formula, symmetry, system, theory, remark, result, observed
PbGe, I-4m2, on the lattice of PbSi, PBE, doubtful, N(E) within ~0.2 eV of E_F 0.493 states/eV per atom, -
titanium niobium oxide (TiNbO4), P-4m2, -, PBE, -, total magnetic moment per atom 0.16 μB/atom, -
magnesium copper oxide (MgCuO2), P3m1, -, PBEsol, doubtful, total magnetic moment per atom 0.15 μB/atom, -
AsBInP, Ima2, -, PBEsol, -, total energy with respect to the Pm-ordered phase -0.631 meV atom⁻¹, -
tantalum vanadium oxide (Ta3VO10), Pm, +1.6% biaxial strain parallel to (001), r²SCAN, -, a 3.958 Å; b-axis length 3.851 Å; lattice constant c 12.54 Å; density 6.546 g/cm³; ⟨d_NN⟩ 1.842 Å; shortest center-to-vertex distance in the V coordination polyhedron 1.600 Å, -
Hf4Zr2CS5, Cm, -, rSCAN, doubtful: it includes the strain energy of another functional's geometry, formation energy -1.50 eV per atom, -
21R-SiC, R3m, -, PBEsol, -, hole effective mass (harmonic mean over directions) 0.622 m_0, "SiC (6H, P63mc): hole mass 1 m_e"
strontium zirconium zinc silicide (SrZrZn4Si4), P4mm, -, PBE, -, V/N 18.0 Å³ per atom, -
C2NbSb, -, "2D form, -2.4% in-plane uniaxial strain perpendicular to the shortest lattice vector", PBEsol, doubtful, electron affinity (EA) 5.17 eV, -
ordered PtNiGe0.5Si1.5, Pm, -, PBEsol, -, N(E) within ~0.2 eV of E_F 0.275 states/eV per atom, -
Zr2FeCu3, R-3m, on the lattice of Zr2FePt3, optB86b-vdW, -, total magnetic moment per atom 0.05 μB/atom, -
Bi2Sb2SeS2Te3, -, sheet, PBE, -, a 4.221 Å; b-axis length 7.297 Å; ⟨d_NN⟩ 2.840 Å; thickness between the outermost atoms 7.397 Å, -
Mn3Co3Ni4, P4mm, -, MACE-MPA-0 (machine-learned potential), without LO-TO splitting, highest Γ-point phonon frequency 240 1/cm, -
ordered AlTe0.5Se0.5, P4/mmm, using the In2TeSe cell parameters, r²SCAN, doubtful, N(E) within ~0.2 eV of E_F 0.503 states/eV per atom; mean carrier speed at the Fermi energy 6.824 10⁵ m/s, -
ordered Hf0.8Ti0.2N, C2/m, +1.5% [010]/[001] shear strain, PET-OMAD-S (machine-learned potential), -, strain energy 1.564 meV atom⁻¹; shearing stress 3.010 GPa, -
L12 LuPt3, Pm-3m, -, PBEsol, -, N(E) within ~0.2 eV of E_F 0.663 states/eV per atom; mean carrier speed at the Fermi energy 4.092 10⁵ m/s, -
intermetallic Ca3Cu2NiSn3, Imm2, -, PBE, -, V/N 22.2 Å³ per atom, -
LaAlSc2O6, P4/mmm, -, r²SCAN, -, density 4.503 g/cm³; ⟨d_NN⟩ 2.166 Å; a 4.019 Å; lattice constant c 8.029 Å; average distance from the Al site to its 12 nearest neighbors 2.851 Å, -
ordered HgSe0.8Te0.2, I-4m2, -, PET-OMat-S (machine-learned potential), without LO-TO splitting, highest Γ-point phonon frequency 149 1/cm, -
tungsten chromium oxide (WCrO6), P21/m, +1% biaxial strain parallel to (001), LDA, -, hole effective mass (harmonic mean over directions) 1.760 m_0, -
C4Ge3PbSi6, R3m, -, MACE-MPA-0 (machine-learned potential), doubtful: it relaxed to a cell whose proportions differ from the given one's by over 8%, V/N 15.3 Å³ per atom, -
η-Cu2In, P63/mmc, -, MACE-MPA-0 (machine-learned potential), -, V/N 15.5 Å³ per atom, -
Na3Fe3PtO8, R-3m, on the lattice of Na3Fe3NiO8, PBEsol, -, ⟨d_NN⟩ 2.005 Å; average distance from the Pt site to its 6 nearest neighbors 2.002 Å, -
intermetallic MnFe2Ni9, P4/mmm, -1.5% biaxial strain parallel to (110), revPBE, -, total magnetic moment per atom 1.19 μB/atom, -
N8PbSi5, R-3m, -, PBE, without LO-TO splitting, highest Γ-point phonon frequency 856 1/cm, -
CsLiCrO4, F-43m, +3% biaxial strain in the (111) plane, r2SCAN+rVV10, without LO-TO splitting, highest Γ-point phonon frequency 961 1/cm, -
ordered Ga0.5Al0.5P, P3m1, -, PBE, -, lowest q = 0 optical phonon frequency ν_opt (minus sign if imaginary) 90.04 1/cm; mean clamped-ion dielectric constant 9.303; long-wavelength refractive index n_∞ averaged over polarisation directions 3.050, -
In2CuSn, C2/m, -, PBEsol+D3(BJ), -, calculated bandgap 0.00 eV, -
ZrSSe, -, "sheet, +0.5% biaxial strain in its plane", optB86b-vdW, -, calculated direct band gap 1.241 eV, -
alpha-Zr, -, -, SevenNet-0 (machine-learned potential), without LO-TO splitting, highest Γ-point phonon frequency 100 1/cm, -
ordered In0.25Ga0.75Te, P3m1, -, PBE+D3(BJ), doubtful: the gap is so narrow that the bands may be inverted, m_e* 0.35 m_0, -
intermetallic IrIn, Pm-3m, "+3% (001) biaxial strain, out-of-plane dimension fixed", r²SCAN, -, N(E) within ~0.2 eV of E_F 0.569 states/eV per atom; mean carrier speed at the Fermi energy 3.406 10⁵ m/s, -